Calculated properties

compound  symmetry  theory  result
TaAu3  P4/mmm  r²SCAN  free-carrier plasma energy without interband screening 6.53 eV; unscreened plasma energy (minimum over polarisation directions) 5.15 eV; energy of the lowest plasmon mode 11.76 eV; −ε1/ε2 at 633 nm 0.57; total solar absorptance of an opaque surface 34 %; T_lum (film thickness 10 nm) 31 %
Ru3V2Ca  #123  r²SCAN  free-carrier plasma energy without interband screening 2.95 eV; unscreened plasma energy (minimum over polarisation directions) 2.52 eV; energy of the lowest plasmon mode 10.95 eV; total solar absorptance of an opaque surface 38 %; T_lum (film thickness 10 nm) 10 %; spectral extent of optical hyperbolicity 0.00 eV